- Ba₁₅SrTi₂₄O₆₄ [Cm]: r2SCAN meta-GGA density 4.80 g/cm³, energy above competing phases 77 meV/atom, cohesive energy 6.45 eV/atom
- antiperovskite Co₃CuN: r2SCAN meta-GGA density 8.19 g/cm³, energy above competing phases 51 meV/atom, cohesive energy 4.52 eV/atom, states at Fermi level 0.34 per eV per atom
- HfZr₃O₈ [P1̄]: r2SCAN meta-GGA density 6.84 g/cm³, energy above competing phases 0 meV/atom, cohesive energy 7.60 eV/atom
- Ba₂Zr₆BCl₁₇ [I4/m]: r²SCAN+rVV10 density 3.71 g/cm³, energy above competing phases -24 meV/atom, cohesive energy 4.97 eV/atom
- Ba2BiFeSe5 [Pnma]: r²SCAN+rVV10 density 5.85 g/cm³, energy above competing phases -23 meV/atom, cohesive energy 4.18 eV/atom
- YCu₄Ag [F4̄3m]: r2SCAN meta-GGA density 8.41 g/cm³, energy above competing phases -31 meV/atom, cohesive energy 3.98 eV/atom, states at Fermi level 0.59 per eV per atom
- Cu2MgSiS4 [I-42m]: r²SCAN+rVV10 density 3.47 g/cm³, energy above competing phases 9 meV/atom, cohesive energy 4.25 eV/atom; vs measured: Cu2MgSiS4 (phase not stated): density 3.392 g/cm³ (X-ray density, orthorhombic)
- Ca₃LaPd₄ [P4/mmm]: r2SCAN meta-GGA density 6.34 g/cm³, energy above competing phases 27 meV/atom, cohesive energy 4.02 eV/atom, states at Fermi level 0.31 per eV per atom
- SnGeS3 [P21/c]: r²SCAN+rVV10 density 3.90 g/cm³, energy above competing phases -5 meV/atom, cohesive energy 3.80 eV/atom; vs measured: density 3.879 g/cm³ (monoclinic, calculated from X-ray cell)
- SrCuSF [P4/nmm]: r²SCAN+rVV10 density 5.09 g/cm³, energy above competing phases -26 meV/atom, cohesive energy 4.85 eV/atom
- TmCoGe [Pnma]: r2SCAN meta-GGA density 9.79 g/cm³, energy above competing phases -5 meV/atom, states at Fermi level 0.38 per eV per atom
- CaRu₂Al₂B [P4/mmm]: DFT (PBEsol) density 5.34 g/cm³, energy above competing phases 37 meV/atom, states at Fermi level 0.38 per eV per atom
- Sc₄As₃S [Cmmm]: r2SCAN meta-GGA density 4.57 g/cm³, energy above competing phases 3 meV/atom, cohesive energy 5.21 eV/atom, states at Fermi level 0.23 per eV per atom
- Cu₁₆Cd₇CrSn₈Te₁₆S₁₆ [Fmm2]: r²SCAN+rVV10 density 5.58 g/cm³, energy above competing phases 80 meV/atom, cohesive energy 3.40 eV/atom
- Rb₃YO₃ [C2/m]: r2SCAN meta-GGA density 3.90 g/cm³, energy above competing phases 61 meV/atom, cohesive energy 4.21 eV/atom
- HfCu2 [I4/mmm]: r2SCAN meta-GGA density 11.40 g/cm³, energy above competing phases 60 meV/atom, cohesive energy 4.84 eV/atom, states at Fermi level 0.47 per eV per atom